rhombohedral CrB$_3$ [R$\bar{3}$m] / r²SCAN / formation energy from the elements: -0.20 eV per atom